{"compound": "Li2MnF5", "space_group": "C2/c", "system": "neutral vacant F site (next to 3 Li and 1 Mn), supercell size: 32 atoms", "method": "r²SCAN", "net spin moment of the cell [μB]": 1, "largest spin moment on one atom [μB]": 4.219}
{"compound": "MnSbTe", "space_group": "P3m1", "method": "HSE", "computed band gap [eV]": 0.00}
{"compound": "BaCu2GeS4", "space_group": "P3121", "system": "As replacing S (site 1 of 2), 1-in-36 replacement", "method": "r²SCAN", "lattice constant a [Å]": 6.235, "lattice constant c [Å]": 15.50, "mean distance from the doped site to its 3 nearest neighbours [Å]": 2.344, "change in volume per atom [%]": 0.469}
{"compound": "Na3Ca3AlAs4", "space_group": "P63mc", "system": "Si replacing As (4-fold site), 1-in-16 replacement", "method": "r2SCAN+D3(BJ)", "remark": "doubtful: the moment doesn't fit the electron count, so bands are partly filled on this k-mesh", "net spin moment of the cell [μB]": 0.889, "largest spin moment on one atom [μB]": 0.223}
{"compound": "ordered PbS0.25Se0.75 (010)", "space_group": "C2/m", "system": "6.4 Å thin film", "method": "SCAN", "electron affinity [eV]": 4.43}
{"compound": "Y8CuTe4Se3", "space_group": "R-3m", "system": "neutral Y vacancy (next to 1 Cu, 2 Se and 3 Te), 32-atom cell", "method": "GGA-PBEsol", "density of states within about 0.4 eV of the Fermi level [states/eV per atom]": 0.484}
{"compound": "Mg3Zr4", "space_group": "P63/m", "system": "(0001) surface, 9.9 Å film", "method": "r²SCAN", "density of states within about 0.2 eV of the Fermi level [states/eV per atom]": 1.016}
{"compound": "Ta2TiSi2C5", "space_group": "P3m1", "system": "B replacing C (next to 4 Si), 1-in-15 replacement", "method": "TM", "remark": "doubtful: it includes the strain energy of another functional's geometry", "substitution energy [eV]": 0.80}
{"compound": "MnCo2Ga8", "space_group": "Cmmm", "system": "(110) surface, 19.2 Å film", "method": "GGA-PBEsol", "mean distance to the nearest neighbour [Å]": 2.383, "distance between the film's outermost nuclei [Å]": 17.89, "shortest distance between two atoms [Å]": 2.345}
{"compound": "Ba2NF (10-10)", "space_group": "R-3m", "system": "3.4 Å thin film", "method": "GGA-PBEsol", "surface energy [J/m²]": 0.60}
{"compound": "AgBSe2", "space_group": "P-1", "system": "two-dimensional structure, 2-layer", "method": "DFT-LDA", "electron affinity [eV]": 4.34}
{"compound": "HfPdSi", "space_group": "P31m", "method": "BEEF-vdW", "density of states within about 0.4 eV of the Fermi level [states/eV per atom]": 0.428}
{"compound": "ordered Rb1.5KLi0.5Bi", "space_group": "R-3m", "method": "MACE-MPA-0 (machine-learned potential)", "shear modulus (Hill average) [GPa]": 5.08, "Young's modulus (Hill average) [GPa]": 13.41, "elastic constant C11 [GPa]": 21.44, "elastic constant C12 [GPa]": 9.50, "elastic constant C13 [GPa]": 4.50, "elastic constant C33 [GPa]": 32.11}
{"compound": "TaWMo2", "space_group": "Immm", "system": "(010) surface, 11.2 Å film", "method": "EAM (force field)", "surface energy [J/m²]": 2.27}
{"compound": "MnCu2In", "space_group": "Fm-3m", "method": "PBEsol+SOC", "density of states within about 0.2 eV of the Fermi level [states/eV per atom]": 0.360, "largest spin moment on one atom [μB]": 3.628, "largest orbital moment on one atom, in size [μB]": 0.009}
{"compound": "NbTe5", "space_group": "Cmcm", "system": "sheet, 2 layers", "method": "DFT-LDA", "work function [eV]": 4.39}
{"compound": "Au2GaSn2", "space_group": "Cmc21", "system": "Al replacing Ga, 1-in-6 replacement", "method": "HSE", "substitution energy [eV]": -0.16}
{"compound": "Cs4RuO4 (001)", "space_group": "I4/m", "system": "8.8 Å thin film", "method": "GGA-PBEsol", "remark": "not the ground state", "largest spin moment on one atom [μB]": 1.073}
{"compound": "CdZn2Se2Te (11-20)", "space_group": "P3m1", "system": "6.3 Å thin film", "method": "r²SCAN", "surface energy [J/m²]": 0.35}
{"compound": "HfZr4Se10", "space_group": "C2/m", "system": "sheet, 2 layers", "method": "r2SCAN+D3(BJ)", "remark": "doubtful", "mean electron effective mass [electron masses]": 0.42}
{"compound": "ordered ZnS0.4Te0.6 (100)", "space_group": "I-4m2", "system": "6.2 Å thin film", "method": "GGA-PBEsol", "remark": "doubtful: the cells may differ in a second way, such as a distortion that only some of them made, so their differences needn't come from the stated change", "surface energy [J/m²]": 0.39}
{"compound": "Cs2MnBr6 (110)", "space_group": "Fm-3m", "system": "11.2 Å thin film", "method": "HSE", "ionization potential [eV]": 7.03}
{"compound": "Ti4IrCu", "system": "(110)-cut slab, thickness ≈ 8 Å, Ag substituted for the outermost Cu", "method": "GGA-PBEsol", "mean distance to the nearest neighbour [Å]": 2.616, "height between the outermost atoms [Å]": 6.669, "distance from a replaced site to the nearest atom of the rest of the film [Å]": 2.726}
{"compound": "MgYNi4", "space_group": "F-43m", "method": "DFT-LDA", "density of states within about 0.4 eV of the Fermi level [states/eV per atom]": 0.872}